Calculations on an Y3Si5/Si(110) stack, with Ca segregation with r2SCAN with HSE06 band edges (remark: this method failed its lab check) yield an electron barrier height of 0.41 eV and a hole barrier height of 0.71 eV.
With r2SCAN+rVV10 with HSE06 band edges, we obtain for Fd-3m LaNi2(100) on C2/c SrSiO3(11-1) (remark: this method failed a lab check: a barrier's change between two metals on one substrate) an electron barrier height of 1.04 eV and a hole barrier height of 5.41 eV.
Calculations on the junction between Ga0.375Al0.625As and Ga0.9375In0.0625As, coherently strained to (001)-oriented GaAs with HSE06 + spin-orbit coupling yield a conduction band lineup (Ga0.9375In0.0625As measured from Ga0.375Al0.625As) of -0.380 eV, a valence band lineup (Ga0.375Al0.625As measured from Ga0.9375In0.0625As) of -0.383 eV, a calculated Eg(Al0.625Ga0.375As) of 1.955 eV and a calculated Eg(In0.0625Ga0.9375As) of 1.191 eV.
With r2SCAN+rVV10, we obtain for a cubic Co2MnGa(110)/rutile RuO2(100) stack a work of separation W_sep of 3.10 J m-2 and a closest atomic contact across the interface of 1.85 angstrom.
Calculations on tetragonal MoO2(101) on cubic ZnSe(110) with r2SCAN+rVV10 with HSE06 band edges (remark: this method failed a lab check: a barrier's change between two metals on one substrate) yield an electron barrier height of 0.53 eV and a hole barrier height of 1.81 eV.
With r2SCAN+rVV10 with HSE06 band edges, we obtain for the W0.25Mo0.75Te2/InSe vdW heterojunction (remark: this method failed a lab check: barrier for holes) a valence band lineup (InSe measured from W0.25Mo0.75Te2) of -1.411 eV.
Calculations on 1L-BiOCl/TiTe2 with r2SCAN+rVV10 yield a work of adhesion W_adh for rigid separation of 0.218 J m-2, a vertical separation dz at the interface of 3.445 angstrom, a WF of the contact of 5.005 eV and a change in E_vac after adding the 2D layer of -0.017 eV.
Calculations on trigonal PtSe2(0001) on cubic Sc2O3(110) with r2SCAN+rVV10 with HSE06 band edges (remark: this method failed a lab check: a barrier's change between two metals on one substrate) yield an electron barrier height of 3.62 eV and a hole barrier height of 2.07 eV.
Calculations on cubic AlAs(110)/cubic BAs(110) with r2SCAN+rVV10 with HSE06 band edges yield a valence band lineup (AlAs measured from BAs) of -0.91 eV and a conduction band lineup (AlAs measured from BAs) of -0.68 eV.
Calculations on a Sc3Si5/Si(110) stack, with P segregation with r2SCAN yield an interface energy per unit area of 0.55 J m-2.
With r2SCAN with HSE06 band edges, we obtain for a ScGe/AlN(000-1) stack (remark: this method failed its lab check) an electron barrier height of 2.21 eV and a hole barrier height of 3.40 eV.
Calculations on a MoN/GaN(10-10) stack with r2SCAN with HSE06 band edges (remark: this method failed its lab check) yield an electron barrier height of 0.98 eV and a hole barrier height of 2.17 eV.